Formula; Space group; Functional; Calculated absorption edge offset above Eg [eV]; Direct absorption onset at α = 10 μm⁻¹ [eV]; Direct contribution to the absorption coefficient at 589 nm [per μm]; Ideal solar cell efficiency for a 0.5 μm thick absorber with direct absorption only [%]
Rb2TiSe3; No. 2; r2SCAN+rVV10 shifted to the HSE06 gap; 0.13; 3.00; 0.00; 16.6